Calculated properties

When the In vacancy at the In core of the 30° Shockley partial in InP in F-43m (Burgers vector 1/6⟨112⟩, line along ⟨110⟩, glide plane (111), core structure: glide set, with its core atoms paired along the line, one defect per 16.7 Å of line) is calculated with r2SCAN meta-GGA (remark: this method missed its lab check in Si; the core shifts or is rebuilt, so it depends on the defects' spacing; includes the potential of a charged line, which depends on the cell; a neighbour fills the vacancy at the core or in the bulk), the binding energy to the dislocation in charge state +1 (positive = attractive) is 1.93 eV.
When Ga-site Zn at the Ga core of the 90° Lomer dislocation in gallium phosphide (GaP) in F-43m (Burgers vector 1/2⟨110⟩, line along ⟨110⟩, glide plane (001), core structure: 5/7 ring, one defect per 15.4 Å of line) is calculated with r2SCAN meta-GGA (remark: this method missed its lab check in Si; may be much too strong, as the cell's other dislocations add to the shear; includes the potential of a charged line, which depends on the cell; the crystal between the cell's cores is strongly sheared), the binding energy to the dislocation (positive = attractive) at a Fermi level 0.34 eV above the VBM is 0.31 eV and the binding energy to the dislocation (positive = attractive) at a Fermi level 1.14 eV above the VBM is 0.06 eV.
We ran r2SCAN meta-GGA on S substituting for N at an a-type threading edge dislocation (TED) in aluminum nitride (AlN) in P6_3mc (Burgers vector 1/3⟨11-20⟩, line along [0001], glide plane (1-100), core structure: 4 ring, one defect per 10.0 Å of line) (remark: this method missed its lab check in Si; the clean core has a lower form, which was corrected for; the core shifts or is rebuilt, so it depends on the defects' spacing) and found that its binding energy to the dislocation in charge state +1 (positive = attractive) is 2.52 eV.
When Cu_Al at the P core of the 30° Shockley partial dislocation in aluminum phosphide (AlP) in F-43m (Burgers vector 1/6⟨112⟩, line along ⟨110⟩, glide plane (111), core structure: glide set, with its core atoms paired along the line, one defect per 15.5 Å of line) is calculated with dielectric-dependent r2SCAN hybrid on r2SCAN geometries (remark: the same calculation in r2SCAN missed its lab check in Si; includes the potential of a charged line, which depends on the cell), the binding energy to the dislocation in charge state -1 (positive = attractive) is 1.00 eV.
We ran r2SCAN meta-GGA on interstitial F at the C core of the basal 90° Shockley partial in SiC in P63mc (4H polytype, Burgers vector 1/3⟨1-100⟩, line along ⟨11-20⟩, glide plane (0001), core structure: glide set, with the double-period reconstruction, one defect per 12.3 Å of line) (remark: this method missed its lab check in Si) and found that its binding energy to the dislocation (positive = attractive) at a Fermi level 0.48 eV above the VBM is 2.91 eV and its binding energy to the dislocation (positive = attractive) at a Fermi level 2.4 eV above the VBM is 1.74 eV.
We ran HSE06 on r2SCAN geometries on interstitial palladium atom at a pure-edge Lomer dislocation in silicon (Si) in Fd-3m (Burgers vector 1/2⟨110⟩, line along ⟨110⟩, glide plane (001), core structure: 5/7 ring, one defect per 15.4 Å of line) (remark: the same calculation in r2SCAN missed its lab check; the crystal between the cell's cores is strongly sheared) and found that its binding energy to the dislocation in charge state 0 (positive = attractive) is 0.92 eV.
When Ga-site Cr at a perfect (undissociated) screw dislocation in gallium arsenide (GaAs) in F-43m (Burgers vector 1/2⟨110⟩, line along ⟨110⟩, core structure: glide set, reconstructed with a double period, one defect per 16.0 Å of line) is calculated with r2SCAN meta-GGA (remark: this method missed its lab check in Si), the binding energy to the dislocation (positive = attractive) at a Fermi level 0.14 eV above the VBM is 0.78 eV and the binding energy to the dislocation (positive = attractive) at a Fermi level 0.79 eV above the VBM is 1.08 eV.
We ran dielectric-dependent r2SCAN hybrid on r2SCAN geometries on Na_Zn at the Te core of the 30° Shockley partial dislocation in zinc telluride (ZnTe) in F-43m (1/6⟨112⟩ Burgers vector, ⟨110⟩ line direction, (111) glide plane, lowest-energy core among those tried, defects 17.3 Å apart along the line) (remark: the same calculation in r2SCAN missed its lab check in Si; the core shifts or is rebuilt, so it depends on the defects' spacing; includes the potential of a charged line, which depends on the cell) and found that its binding energy to the dislocation (positive = attractive) for a mid-gap Fermi level, charge state +1 at the core and -1 in the bulk is 0.15 eV.
We ran r2SCAN meta-GGA on interstitial Li at the Lomer edge dislocation in Ge in Fd-3m (Burgers vector 1/2⟨110⟩, line along ⟨110⟩, glide plane (001), core structure: 5/7 ring, one defect per 16.1 Å of line) (remark: this method missed its lab check in Si; the clean dislocation would itself be charged; the crystal between the cell's cores is strongly sheared) and found that its binding energy to the dislocation in charge state +1 (positive = attractive) is 0.35 eV.
We ran HSE06 on r2SCAN geometries on O_Sb at the Al core of the 90° Shockley partial dislocation in aluminum antimonide (AlSb) in F-43m (Burgers vector 1/6⟨112⟩, line along ⟨110⟩, glide plane (111), core structure: glide set, with the double-period reconstruction, one defect per 17.5 Å of line) (remark: the same calculation in r2SCAN missed its lab check in Si; the core shifts or is rebuilt, so it depends on the defects' spacing; includes the potential of a charged line, which depends on the cell) and found that its binding energy to the dislocation (positive = attractive) at a Fermi level 0.37 eV above the VBM is 1.36 eV and its binding energy to the dislocation (positive = attractive) at a Fermi level 1.15 eV above the VBM is 0.97 eV.
When Mn_Ta at a ⟨100⟩-type edge dislocation in tantalum (Ta) in Im-3m (⟨100⟩(011) slip system, dislocation line along ⟨011⟩, one defect every 9.3 Å along the dislocation) is calculated with RPBE on PBEsol geometries (remark: the same calculation in r2SCAN missed its lab check), the defect–dislocation binding energy, positive for attraction is 1.39 eV.
When silicon on the antimony sublattice at the Sb-core 90° Shockley partial dislocation in gallium antimonide (GaSb) in F-43m (Burgers vector 1/6⟨112⟩, line along ⟨110⟩, glide plane (111), core structure: glide set, with the double-period reconstruction, one defect per 17.3 Å of line) is calculated with HSE06 on r2SCAN geometries (remark: the same calculation in r2SCAN missed its lab check in Si; includes the potential of a charged line, which depends on the cell; an electronic state is unsure), the binding energy to the dislocation in charge state -1 (positive = attractive) is 0.43 eV.